Computed values

With r²SCAN, we obtain for tetragonal Pb₂PtO₂F₂ in No. 139 a density of electronic states g(E) within roughly 0.2 eV on either side of the Fermi level of 0.309 states/eV per atom.